Calculated properties

Task: estimate the HSE06 on r2SCAN geometries result for an In atom (bonded to 6 O; 3.28 Å from the defect) at an O vacancy with one H 3.5 Å away (charge -1; as H on metal; the missing O was bonded to 2 In and 1 Ga; the metals nearest to the vacant site are In at 1.7 Å, In at 1.8 Å, In at 2.1 Å, In at 3.0 Å and In at 3.6 Å) in a-In–Ga–Zn–O with cation ratio In:Ga:Zn = 4:1:1 (remark: such values missed their lab check, which had only other elements; a learned potential made the glass; it may ionize in a larger cell; metals trap two of the electrons, and in HSE06 such forms are almost never as stable as charge +1; the sign means little, as η is near 1).
Answer: ¹¹⁵In quadrupolar coupling constant C_Q 226 MHz

Task: estimate the LAK on r2SCAN geometries result for an In atom (bonded to 6 O; 3.75 Å from the defect) at an O vacancy (charge 0; the missing O was bonded to 2 In and 1 Ga; nearest metals In at 1.6 Å, Ga at 1.7 Å, In at 2.6 Å, In at 3.3 Å and In at 3.6 Å) in amorphous In-Ga-O with In:Ga = 2:1 (remark: such values missed their lab check, which had only other elements; a learned potential made the glass).
Answer: ¹¹⁵In quadrupolar coupling constant C_Q -215 MHz

Task: estimate the HSE06 on r2SCAN geometries result for an In atom (bonded to 5 O; 1.99 Å from the defect) at an O vacancy (charge +2; the missing O was bonded to 2 In and 2 Ga; nearest metals In at 2.0 Å, Ga at 2.3 Å, Ga at 2.4 Å, In at 2.5 Å and In at 3.5 Å) in amorphous In-Ga-O with In:Ga = 1:2 (remark: such values missed their lab check, which had only other elements; a learned potential made the glass; the sign means little, as η is near 1).
Answer: ¹¹⁵In quadrupolar coupling constant C_Q -248 MHz

Task: estimate the LAK on r2SCAN geometries result for an In atom (bonded to 6 O; 3.53 Å from the defect) at interstitial H (charge -1; as a hydroxyl; nearest metals Zn at 2.5 Å, In at 2.6 Å, In at 2.8 Å, In at 2.9 Å and In at 3.3 Å) in amorphous In-Ga-Zn oxide (In:Ga:Zn = 10:1:1) (remark: such values missed their lab check, which had only other elements; a learned potential made the glass; it may ionize in a larger cell; metals trap two of the electrons, and in HSE06 such forms are almost never as stable as charge +1).
Answer: ¹¹⁵In quadrupolar coupling constant C_Q 287 MHz